Simulation summary

We ran PET-OMat-S (machine-learned potential) on PbSn4Te5 (space group C2/m) and found that its formation energy per atom is -0.32 eV atom⁻¹.
When ordered CoIr2Ga0.5Al0.5 (space group P4/mmm, tetragonal) is calculated with HSE, the formation energy per atom is -0.58 eV atom⁻¹.
When HfInZr4 (space group P4/mmm, tetragonal) is calculated with LDA, the formation energy per atom is -0.12 eV atom⁻¹.
We ran r²SCAN on AgAuGa2Te8 (space group P-1) and found that its formation energy per atom is -0.08 eV atom⁻¹.